{"compound": "Ga2InAlSb3As", "space_group": "Pm", "method": "GGA-PBEsol", "average distance from Sb to its 4 nearest neighbors [angstrom]": 2.694, "average distance from As to its 4 nearest neighbors [angstrom]": 2.535}
{"compound": "Al2Ga3PSb4", "space_group": "Cm", "method": "GGA-PBE", "average distance from Sb to its 4 nearest neighbors [angstrom]": 2.679}